First-principles data

Calculations on AgZn₅ (F4̄3m) with PBEsol (remark: doubtful) yield a total energy with respect to the P6̄2m structure of 76.91 meV per atom. Calculations on MgYPd (Pnma) with LDA (VWN) (remark: doubtful: it includes the strain energy of another functional's geometry) yield a total energy with respect to the P6̄2m structure of 3.79 meV per atom. Calculations on HgCu₅ (Amm2) with HSE06 (remark: doubtful: it includes the strain energy of another functional's geometry) yield a total energy with respect to the P6̄2m structure of 32.38 meV per atom.